First-principles data

When monoclinic Cu2HgSnSe2S2 (C2) is calculated with DFT-r2SCAN, the modulus of rigidity is 23 GPa and the Young's modulus is 62 GPa.